Simulation summary

- hexagonal gallium mononitride, In substituting for Ga adjacent to B substituting for Ga, charge +1, spin 1/2, about C1 symmetry, nucleus: N with 4 Ga at 1.95 Å, 2.98 Å from the atom with the most spin: r²SCAN on HSE06 geometries CQ(¹⁴N) 0.24 MHz, net unpaired spin inside the atomic Voronoi polyhedron 0.050 electrons
- c-boron nitride, N-site vacancy adjacent to Si substituting for B, charge 0, spin 1, about C3v symmetry, nucleus: N with 4 B at 1.54 to 1.57 Å, 2.8 Å from the atom with the most spin, mean of 6 alike: r²SCAN on HSE06 geometries (remark: the sign means little, as η is near 1) CQ(¹⁴N) 0.22 MHz
- wurtzite aluminium nitride (P6₃mc, no. 186), Ga substituting for Al adjacent to C substituting for N, charge 0, spin 1/2, about C1 symmetry, nucleus: N with 4 Al at 1.89 to 1.91 Å, 3.11 Å from the atom with the most spin: r²SCAN on HSE06 geometries CQ(¹⁴N) 0.34 MHz, net unpaired spin inside the atomic Voronoi polyhedron 0.051 electrons
- β-trisilicon tetranitride, Nb substituting for Si, charge 0, spin 1/2, about Cs symmetry, nucleus: N with 2 Si at 1.69 to 1.70 Å and 1 Nb at 1.95 Å, 1.95 Å from the atom with the most spin: r²SCAN on HSE06 geometries CQ(¹⁴N) 0.96 MHz, net unpaired spin inside the atomic Voronoi polyhedron 0.030 electrons